First-principles data

## ordered Hf0.5Zr0.5O2 (Pc, No. 7), pair made of a Si-on-Hf substitution and a Si-on-Hf substitution, polar orthorhombic phase, Hf and Zr in alternate (001) planes, charge 0, C1 symmetry, local vibrational mode: the 2nd highest of 3 found about its light atoms, mainly a stretch of O-Si
r2SCAN meta-GGA results
remark: its lab check passed, but had no case like this; may lie within the host's longitudinal optical band
harmonic isotope shift for ²⁸Si → ³⁰Si at both Si atoms of the defect: -2.1 cm-1